Computed values

r2SCAN predicts that Sr(Na) (site 2 of 2) in Na2LiScCl6 [#146] (1 out of 6) has an a-axis lattice constant of 6.781 Å, a lattice parameter c of 17.74 Å, a ⟨d⟩ from the doped site to its 6 NNs of 2.910 Å and a lattice volume change on a per-atom basis of 2.278 %. r2SCAN predicts that Ge substituting for Al (next to 4 Pt) in Pt2CuAl3 [P-4m2] (1 in 12) has an a-axis lattice constant of 4.155 Å, a lattice parameter c of 11.66 Å, a ⟨d⟩ from the doped site to its 4 NNs of 2.537 Å and a lattice volume change on a per-atom basis of 0.092 %. r2SCAN gives Zr(Hf) in ScHf2Co4Si4 [#12] (1 out of 6) an a-axis lattice constant of 7.458 Å, a b-axis length of 12.54 Å, a lattice parameter c of 3.757 Å, a ⟨d⟩ from the doped site to its 12 NNs of 2.765 Å and a lattice volume change on a per-atom basis of 0.265 %. r2SCAN predicts that C(N) (next to 6 Ti) in HfTi2N3 [#129] (1 out of 24) has an a-axis lattice constant of 3.081 Å, a lattice parameter c of 13.06 Å, a ⟨d⟩ from the doped site to its 6 NNs of 2.123 Å and a lattice volume change on a per-atom basis of 0.216 %. PBEsol gives an atomically thin sheet of AmOBr an a-axis lattice constant of 3.857 Å and a thickness t measured between outermost atomic centres of 5.652 Å. r2SCAN gives MgTiAu4 [#65] an a-axis lattice constant of 4.839 Å, a b-axis length of 8.682 Å, a lattice parameter c of 4.862 Å, a density ρ of 13.98 g/cm³, an average nearest-neighbor distance ⟨dNN⟩ of 2.789 Å and a smallest interatomic separation of 2.771 Å. r2SCAN gives MgSn4Se5 [#12] an a-axis lattice constant of 7.245 Å, a b-axis length of 4.186 Å and a lattice parameter c of 17.37 Å. r²SCAN+rVV10 gives NbSb13Te21 [#146] an a-axis lattice constant of 11.31 Å and a lattice parameter c of 30.78 Å. r2SCAN predicts that Sc4AuZnGa2 [R-3m] has an a-axis lattice constant of 4.743 Å and a lattice parameter c of 23.25 Å. HSE06 predicts that MgMnBi2S4Cl2 [#12] (remark: not the ground state) has an a-axis lattice constant of 12.61 Å, a b-axis length of 3.861 Å, a lattice parameter c of 9.521 Å, a density ρ of 4.988 g/cm³, an average nearest-neighbor distance ⟨dNN⟩ of 2.560 Å and a β (conventional cell) of 89.84 degrees. r2SCAN gives S(As) in K2SiAs2 [#72] (1 out of 12) an a-axis lattice constant of 7.004 Å, a b-axis length of 13.28 Å, a lattice parameter c of 6.325 Å, a ⟨d⟩ from the doped site to its 2 NNs of 2.356 Å and a lattice volume change on a per-atom basis of -0.747 %. PBEsol gives Cd(Fe) in Sc2FeS4 [#141] (1 out of 4) an a-axis lattice constant of 7.365 Å, a lattice parameter c of 10.42 Å, a ⟨d⟩ from the doped site to its 4 NNs of 2.462 Å and a lattice volume change on a per-atom basis of 2.502 %. r2SCAN gives Bi(As) (site 4 of 5) in Ga7AlP3As5 [#8] (1 out of 10) an a-axis lattice constant of 13.20 Å, a b-axis length of 3.983 Å, a lattice parameter c of 13.78 Å, a ⟨d⟩ from the doped site to its 4 NNs of 2.628 Å and a lattice volume change on a per-atom basis of 2.203 %. HSE06 predicts that rock-salt AlN has an a-axis lattice constant of 4.031 Å, a density ρ of 4.156 g/cm³, an average nearest-neighbor distance ⟨dNN⟩ of 2.016 Å and a mean interatomic distance between aluminum and its 6 nearest neighbouring atoms of 2.016 Å. In experiments on it, a = 4.043 Å (rock salt (B1)). In experiments on AlN (point group 6mm, P63mc), the density is 3.26 g/cm³. r2SCAN gives Mg4Zn3O7 [#160] an a-axis lattice constant of 2.993 Å and a lattice parameter c of 51.26 Å. r2SCAN predicts that Ga(Ge) in TiCoGe [#62] (1 out of 8) has an a-axis lattice constant of 6.188 Å, a b-axis length of 3.799 Å, a lattice parameter c of 6.945 Å, a ⟨d⟩ from the doped site to its 9 NNs of 2.537 Å and a lattice volume change on a per-atom basis of 0.232 %. r2SCAN gives antifluorite Na2Se [#225] an a-axis lattice constant of 6.778 Å. In experiments on it, a = 6.823 Å (antifluorite). r2SCAN gives Y4PdGa12 [Im-3m] an a-axis lattice constant of 8.581 Å. PBEsol predicts that W(Fe) in MnFe2Al [#139] (1 out of 16) has an a-axis lattice constant of 3.989 Å, a lattice parameter c of 5.628 Å, a ⟨d⟩ from the doped site to its 8 NNs of 2.506 Å and a lattice volume change on a per-atom basis of 2.249 %. PBEsol gives an atomically thin sheet of Sn3S2Se4 an a-axis lattice constant of 3.750 Å, a b-axis length of 9.898 Å, an average nearest-neighbor distance ⟨dNN⟩ of 2.627 Å, a thickness t measured between outermost atomic centres of 3.265 Å and a mean interatomic distance between tin and its 6 nearest neighbouring atoms of 2.661 Å. r2SCAN gives Ag(Rh) (next to 8 Rh and 4 V) in VRh6Ga [#123] (1 out of 24) an a-axis lattice constant of 3.814 Å, a lattice parameter c of 7.536 Å, a ⟨d⟩ from the doped site to its 12 NNs of 2.704 Å and a lattice volume change on a per-atom basis of 0.640 %. r2SCAN predicts that Sr substituting for Y (site 3 of 3) in MgY2Zn3 [P-3m1] (1 in 12) has an a-axis lattice constant of 4.898 Å, a lattice parameter c of 12.14 Å, a ⟨d⟩ from the doped site to its 14 NNs of 3.297 Å and a lattice volume change on a per-atom basis of 1.375 %. r2SCAN gives Ti(In) in InGaAl2O6 [#148] (1 out of 4) an a-axis lattice constant of 5.055 Å, a lattice parameter c of 14.07 Å, a ⟨d⟩ from the doped site to its 6 NNs of 2.070 Å and a lattice volume change on a per-atom basis of -1.176 %. r2SCAN predicts that RuOsSe4 [#10] has an a-axis lattice constant of 4.897 Å, a b-axis length of 3.784 Å and a lattice parameter c of 5.984 Å. r2SCAN gives Ta substituting for Sn in CaSnO3 [Pnma] (1 in 8) an a-axis lattice constant of 5.713 Å, a b-axis length of 7.927 Å, a lattice parameter c of 5.530 Å, a ⟨d⟩ from the doped site to its 6 NNs of 1.995 Å and a lattice volume change on a per-atom basis of 1.233 %. r2SCAN predicts that RbCaH2F [#123] has an a-axis lattice constant of 4.488 Å and a lattice parameter c of 4.483 Å. r2SCAN predicts that Y2Sc2GaN5 [#160] has an a-axis lattice constant of 3.278 Å and a lattice parameter c of 39.50 Å. r2SCAN predicts that Zn(Fe) (next to 5 Co and 3 Fe) in Fe5Co3 [#166] (1 out of 20) has an a-axis lattice constant of 4.015 Å, a lattice parameter c of 19.67 Å, a ⟨d⟩ from the doped site to its 8 NNs of 2.491 Å and a lattice volume change on a per-atom basis of 0.380 %. r2SCAN predicts that Mg(In) (site 3 of 4) in In2AlP3 [#156] (1 out of 16) has an a-axis lattice constant of 4.060 Å, a lattice parameter c of 20.06 Å, a ⟨d⟩ from the doped site to its 4 NNs of 2.498 Å and a lattice volume change on a per-atom basis of -0.284 %. r2SCAN gives Br(Se) in Hf5Se4 [#87] (1 out of 12) an a-axis lattice constant of 10.44 Å, a lattice parameter c of 3.498 Å, a ⟨d⟩ from the doped site to its 6 NNs of 2.874 Å and a lattice volume change on a per-atom basis of 0.008 %. r2SCAN predicts that Cd(Bi) in Rh3GeBi2 [#8] (1 out of 12) has an a-axis lattice constant of 6.752 Å, a b-axis length of 11.67 Å, a lattice parameter c of 5.743 Å, a ⟨d⟩ from the doped site to its 5 NNs of 2.800 Å and a lattice volume change on a per-atom basis of -0.710 %. r2SCAN gives Y(Sr) in SrMg6Ag2 [#123] (1 out of 4) (remark: doubtful: the k-mesh, or the interpolation on it, may be too coarse) an a-axis lattice constant of 4.407 Å and a lattice parameter c of 10.82 Å.